Formula & Space group & Theory & Remark & Result & lab value \\
\hline
orthorhombic AgLiTe & Pnma & PET-OMat-S (machine-learned potential) & without LO-TO splitting & ω$_{max}$(Γ) 311 1/cm & - \\
tetragonal Hf$_{3}$TaIn$_{8}$ & I4/mmm & r2SCAN+SOC & - & electronic density of states near the Fermi level (within about 0.4 eV) 0.544 states/eV per atom; excess enthalpy over a mechanical mixture of P4/mmm HfIn$_{2}$ and P4/mmm TaIn$_{2}$ 1.234 meV/atom & - \\
AgSr2LaSe4 & P2/m & HSE06 & - & cell volume per atom 28.9 Å³ per atom & - \\
tetragonal LaMo$_{5}$ & P4/mmm & BEEF-vdW & without LO-TO splitting & ω$_{max}$(Γ) 238 1/cm & - \\
orthorhombic SrCa$_{2}$Ga$_{4}$ & Immm & r2SCAN & - & formation energy per atom -0.55 eV per atom & - \\
tetragonal InAsO$_{4}$ & I4$_{1}$/amd & RPA@r2SCAN & - & formation energy per atom -1.64 eV per atom & InAsO4 (phase not stated): formation enthalpy = -233.8 kcal/mol (298 K) \\
rhombohedral TlGaCl$_{6}$ & R$\bar{3}$ & r2SCAN & - & electron effective mass m* 0.47 m0 & - \\
ScF3 & R-3c & r2SCAN & - & computed bandgap energy 7.00 eV & - \\
orthorhombic Lu$_{4}$CS$_{2}$ & Cmmm & SevenNet-l3i5 (machine-learned potential) & - & isotropic shear modulus μ (Hill approximation) 35.15 GPa; aggregate Young's modulus Y (VRH) 88.09 GPa; ν (Hill average) 0.253; longitudinal wave speed c$_{L}$ in a polycrystal 3.513 km/s; isotropic aggregate V$_{S}$ 2.020 km/s; elastic-constant Debye temperature T$_{D}$ 240.7 K & - \\
tetragonal K$_{2}$FeGeTe$_{4}$ & I$\bar{4}$2m & PBE0-1/3 & - & magnetic moment per atom 0.50 μ_B/atom & - \\
monoclinic InAl$_{4}$Sb$_{4}$As & Cm & PET-MAD-S 1.6+D3(BJ) (machine-learned potential) & without LO-TO splitting & ω$_{max}$(Γ) 342 1/cm & - \\
tetragonal NaAgS & P4/nmm & AM05 & - & computed direct gap E$_{g}$,dir 0.307 eV & - \\